Calculated properties

r²SCAN+rVV10 with HSE06 band edges predicts that the rhombohedral BaSnF6(10-10)/cubic CaTe(100) interface has a hole barrier from BaSnF6 into CaTe of -6.49 eV and an electron barrier from CaTe into BaSnF6 of -0.761 eV. r²SCAN+rVV10 with HSE06 band edges predicts that tetragonal WSi2(110) on hexagonal MoTe2(0001), fit 2 (remark: this method failed a lab check: a barrier's change between two metals on one substrate) has an electron barrier height of 0.295 eV and a hole barrier height of 0.914 eV. r²SCAN+rVV10 with HSE06 band edges predicts that the monoclinic La2Si2O7(011)/cubic GaAs(110) interface has a hole barrier from La2Si2O7 into GaAs of -2.99 eV and an electron barrier from GaAs into La2Si2O7 of 2.66 eV. r²SCAN+rVV10 with HSE06 band edges gives the orthorhombic PtO2(010)/hexagonal WSe2(0001) interface a hole barrier from PtO2 into WSe2 of -1.07 eV and an electron barrier from WSe2 into PtO2 of -0.373 eV. r²SCAN+rVV10 with HSE06 band edges predicts that a bilayer with MoSe2 on top of WSSe (remark: this method failed a lab check: barrier for holes) has a hole barrier from WSSe into MoSe2 of 0.385 eV. r²SCAN+rVV10 with HSE06 band edges predicts that the cubic BaSe(100)/monoclinic Y2GeO5(10-1) interface has a hole barrier from BaSe into Y2GeO5 of 2.34 eV and an electron barrier from Y2GeO5 into BaSe of -0.856 eV. r²SCAN+rVV10 gives TiN(001) on an Al2O3(01−12) (corundum structure) substrate (remark: this method failed a lab check: a work of adhesion's change between two substrates) a work of separation W_sep of 0.950 J m-2, a W_ad (capped at 2γ_metal) of 0.955 J m-2 and a contact angle (CA) of 118 deg. r²SCAN+rVV10 predicts that Pnma CaTiO3(010) on Pm-3m K3OI(100) has a work of separation W_sep of 2.36 J m-2, a shortest interatomic distance across the interface of 1.84 Å and an interfacial dipole of 3.97 eV.